Computed values

crystal, case, method, remark, stable charge across the gap of β-Ga2O3 [e]
an O vacancy with added F near the interface of amorphous Al2O3 on β-Ga2O3(-201), 6.0 Å into the β-Ga2O3 from interface 1, HISS, one site in one model; shallow levels aren't counted, 1